When Ba2RuSnO6 (P4/mmm) is calculated with MACE-MPA-0 (machine-learned potential) (remark: without LO-TO splitting), the highest-frequency Γ mode without LO–TO splitting is 615 1/cm.
We ran Stillinger-Weber (force field) on Hg2SSe (P3m1) (remark: without LO-TO splitting) and found that its highest-frequency Γ mode without LO–TO splitting is 339 1/cm.